Calculated properties

| Formula | Symmetry | Method | Magnetic moment per atom [Bohr magnetons per atom] |
|---|---|---|---|
| CaTi2O2(AsO4)2 | Fdd2 | r2SCAN meta-GGA | 0.00 |
| Ir-Sn compound Ir3Sn | I4/mmm | r2SCAN meta-GGA | 0.00 |